DFT results

## Ba/Zr co-doped SrTiO3 perovskite (1 Ba replacing Sr and 1 Zr replacing Ti per 8 f.u.), one quasi-random cell, stress-free, space group R3
r2SCAN+rVV10 results
remark: not checked against measurements
mean bond length of Sr: 2.738 Å
shortest bond of Sr: 2.586 Å
effective coordination number of Sr: 11.0
largest displacement of Sr from its ideal site: 0.13 Å
mean bond length of Ba: 2.811 Å
shortest bond of Ba: 2.712 Å

## Sr/Zr co-doped CaTiO3 perovskite (2 Sr replacing Ca and 2 Zr replacing Ti per 8 f.u.), one quasi-random cell, stress-free, space group Cc
r2SCAN+rVV10 results
remark: not checked against measurements
mean bond length of Sr: 2.663 Å
shortest bond of Sr: 2.548 Å
effective coordination number of Sr: 9.6
largest displacement of Sr from its ideal site: 0.21 Å
mean bond length of Ca: 2.475 Å
shortest bond of Ca: 2.304 Å

## perovskite SrZrO3 with 1 Zn for Sr in 8 formula units, stress-free, space group Pm
r2SCAN+rVV10 results
remark: not checked against measurements
mean bond length of Sr: 2.642 Å
shortest bond of Sr: 2.463 Å
effective coordination number of Sr: 7.6
largest displacement of Sr from its ideal site: 0.26 Å
mean bond length of Zn: 2.032 Å
shortest bond of Zn: 1.975 Å